compound  system  method  remark  Pt 4f7/2 binding energy (referenced to the Fermi level, calibrated to one measured line) [eV]  Pt 4f7/2 BE shift from the substrate signal [eV]
bare Pt(111)  surface Pt atom (bonded to 9 Pt, and to Cl and Ti of the adsorbate; 0.1 Å above the adsorbate-free surface's top heavy atom; one of 2 alike) beside the adsorbed product of the step TiCl4 → TiCl3* + Cl*, coverage 0.94 per nm²  RPBE ΔSCF on r²SCAN+rVV10 geometries  its lab check passed, but had no case like this; the program warned about the relaxation's electronic state; the product may have lower forms  70.84  -0.22